We ran r2SCAN+SOC on Ac2AlInTe4 [Pm] and found that its ΔEf is -1.2 eV atom⁻¹.
When chalcopyrite AgTlSe2 is calculated with WC, the lowest ω_opt(Γ) (< 0 if imaginary) is 20.05 cm⁻¹.
When Mg2ZnAs2 [P3m1] is calculated with PET-MAD-S 1.6 (machine-learned potential), the directionally averaged lattice thermal conductivity κL at 300 K is 1.765 W m⁻¹ K⁻¹, the κL perpendicular to c at 300 K is 2.077 W m⁻¹ K⁻¹, the phonon thermal conductivity along the c-axis at 300 K is 1.143 W m⁻¹ K⁻¹ and the average lattice thermal conductivity of the isotopically pure crystal at 300 K is 1.783 W m⁻¹ K⁻¹.
When Hf4InC2Se [P-6m2] is calculated with DFT (PBEsol) (remark: without LO-TO splitting), the highest phonon wavenumber at q = 0 (without LO–TO splitting) is 603 cm⁻¹.
We ran DFT (PBEsol) on HfScTa2Ga2 [Imma] and found that its ΔEf is -0.4 eV atom⁻¹.
When Mg3Pt6CoNi2 [C2/m] is calculated with DFT (PBEsol), the volume per atom is 14 Å^3/atom.
When Hf2SnSSe5 [Cm] is calculated with r2SCAN+D3(BJ), the computed Eg is 0.3 eV.
We ran vdW-DF2 on Zr3PdPt2Zn3In3 [Imm2] (P = 10 GPa) and found that its average DOS within approximately ±0.4 eV of the Fermi level is 0.398 states/eV per atom.